Computed values

YAgS2 (space group C2/m) by PET-OMAD-S (machine-learned potential) => isotropic shear modulus μ (Hill approximation) 19.49 GPa, modulus of elasticity (Hill average) 52.17 GPa, Poisson's ratio (Voigt–Reuss–Hill average) 0.338, longitudinal wave speed cL in a polycrystal 4.060 km/s, transverse elastic wave velocity in the polycrystal 2.007 km/s, θD from elastic constants 238.0 K